{"formula": "Pb₃SSe₂SnTe", "case": "2D slab", "xc": "HSE06@PBE", "calculated VBM–CBM gap [eV]": 1.50}
{"formula": "(100) CaO₂Pb surface", "sg": "Pmma", "case": "4.9 Å film", "xc": "PBE0@PBE", "calculated VBM–CBM gap [eV]": 3.78}
{"formula": "rock-salt PbTe", "sg": "Fm-3m", "case": "(001) surface, 9.6 Å film", "xc": "DFT-PBEsol", "calculated VBM–CBM gap [eV]": 0.78, "expt.": "bulk PbTe (rock-salt, Fm-3m): band gap = 0.3 eV"}
{"formula": "LiNaO₆Ta₂", "sg": "R3", "xc": "rSCAN", "calculated VBM–CBM gap [eV]": 4.98}
{"formula": "(010) δ-cesium lead triiodide surface", "sg": "Pnma", "case": "4.8 Å film", "xc": "DFT-r2SCAN", "calculated VBM–CBM gap [eV]": 3.51}
{"formula": "Hf₃S₄Se₄Zr", "sg": "P3m1", "case": "2D slab, 1 layer", "xc": "DFT-PBE", "calculated VBM–CBM gap [eV]": 0.59}
{"formula": "(112̄0) AlAsInP surface", "sg": "P3m1", "case": "10.3 Å film", "xc": "DFT-PBE", "calculated VBM–CBM gap [eV]": 1.12}
{"formula": "Na5Li3O4", "sg": "P-43m", "xc": "GW (G₀W₀@PBEsol)", "calculated VBM–CBM gap [eV]": 4.75}
{"formula": "Au", "sg": "Im-3m", "case": "(111) surface, 13.1 Å film", "xc": "PBE+D3", "calculated VBM–CBM gap [eV]": 0.00, "expt.": "bulk Au (phase not stated): band gap = 0 eV (a metal, no gap)"}
{"formula": "Cd2ZnS3", "sg": "P3m1", "case": "(11-20) surface, 8.1 Å film", "xc": "GLLB-SC", "calculated VBM–CBM gap [eV]": 3.36}
{"formula": "fluorite-type Al2Cu", "sg": "Fm-3m", "case": "(110) surface, 8.1 Å film", "xc": "rev-vdW-DF2", "calculated VBM–CBM gap [eV]": 0.00, "expt.": "bulk Al2Cu (Al2Cu type, I4/mcm): band gap = 0 eV (a metal, no gap)"}
{"formula": "NaCrSe2", "sg": "R-3m", "case": "(11-20) surface, 7.6 Å film", "xc": "HSEsol", "calculated VBM–CBM gap [eV]": 0.99}
{"formula": "Sc2Sb2Se4TeS", "case": "sheet", "xc": "DFT-HSE06", "calculated VBM–CBM gap [eV]": 1.46}
{"formula": "(010) PbS₃Zr surface", "sg": "Pnma", "case": "5.6 Å film", "xc": "HSE06@PBE", "calculated VBM–CBM gap [eV]": 2.56}
{"formula": "NaSnN", "sg": "P63mc", "case": "(11-20) surface, 6.6 Å film", "xc": "HSE06@PBE", "calculated VBM–CBM gap [eV]": 1.37}
{"formula": "(101̄0) vanadium nitride surface", "sg": "P6₃/mmc", "case": "7.1 Å film", "xc": "RPBE", "calculated VBM–CBM gap [eV]": 0.00, "expt.": "bulk VN (NaCl type, Fm-3m): band gap = 0 eV (a metal, no gap)"}
{"formula": "(110) CNZr₂ surface", "sg": "P4/mmm", "case": "7.0 Å film", "xc": "WC", "calculated VBM–CBM gap [eV]": 0.00}
{"formula": "O1-nickel dioxide", "sg": "P3̄m1", "case": "2D slab, 2 layers", "xc": "LDA (VWN)", "calculated VBM–CBM gap [eV]": 0.89}
{"formula": "(010) Ge₂STe surface", "sg": "Cm", "case": "12.1 Å film", "xc": "DFT-PBE", "calculated VBM–CBM gap [eV]": 0.93}
{"formula": "AsGa₆P₃Sb₂", "sg": "C2", "xc": "HSE06@PBE", "calculated VBM–CBM gap [eV]": 1.06}
{"formula": "(101) GaZr₂ surface", "sg": "I4/mcm", "case": "4.2 Å film", "xc": "DFT-r2SCAN", "calculated VBM–CBM gap [eV]": 0.00, "expt.": "bulk GaZr2 (C16, I4/mcm): band gap = 0 eV (a metal, no gap)"}
{"formula": "TiMoN", "sg": "I-4m2", "case": "(100) surface, 4.2 Å film", "xc": "DFT (LDA)", "calculated VBM–CBM gap [eV]": 0.00}
{"formula": "(100) CoCrSi₂ surface", "sg": "P2₁", "case": "13.7 Å film", "xc": "DFT-PBE", "calculated VBM–CBM gap [eV]": 0.00}
{"formula": "(010) O₄TiV surface", "sg": "Cmmm", "case": "13.0 Å film", "xc": "DFT (LDA)", "calculated VBM–CBM gap [eV]": 0.00}
{"formula": "Be₄SSe₃Te₆Zn₆", "sg": "Pm", "xc": "revPBE", "calculated VBM–CBM gap [eV]": 0.85}
{"formula": "Ge₃N₈Si₃", "sg": "C2", "xc": "LAK", "calculated VBM–CBM gap [eV]": 4.21}
{"formula": "CdHg₂MgTe₄", "sg": "Pmm2", "xc": "DFT-PBE", "calculated VBM–CBM gap [eV]": 0.18}
{"formula": "wurtzite zinc sulphide", "sg": "P6₃mc", "xc": "DFT-PBEsol", "calculated VBM–CBM gap [eV]": 1.94, "expt.": "band gap = 3.91 eV (2H, 2 K, gap at Gamma)"}
{"formula": "(001) GeO₄Sn surface", "sg": "P2₁/c", "case": "5.1 Å film", "xc": "HSE06@PBE", "calculated VBM–CBM gap [eV]": 2.56}
{"formula": "(110) 3C-silicon carbide surface", "case": "4.6 Å film, hydrogen-capped", "xc": "PBE0@PBE", "calculated VBM–CBM gap [eV]": 4.38, "expt.": "bulk SiC (β (cubic, diamond-type), F-43m): band gap = 2.2 eV"}
{"formula": "Pb₄Se₃Te", "sg": "R3m", "xc": "DFT-PBE", "calculated VBM–CBM gap [eV]": 0.57}
{"formula": "TiNbC2", "sg": "R-3m", "case": "(11-20) surface, 7.7 Å film", "xc": "DFT-PBEsol", "calculated VBM–CBM gap [eV]": 0.00}